beta-N4Si3, Si_i defect, net spin 0 μB at charge 0 and 1 μB at charge -1 by HISS (remark: the spin is unsure; a lower electronic state was found; one vibration describes it poorly; such values missed their lab check) → Huang Rhys factor (charge 0, from the geometry of charge -1) 33, effective phonon energy (charge 0, along the 0/-1 configuration coordinate) 36 meV, Huang Rhys factor (charge -1, from the geometry of charge 0) 48, effective phonon energy (charge -1, along the 0/-1 configuration coordinate) 31 meV, emission width at 0 K (hole capture at charge -1) 0.43 eV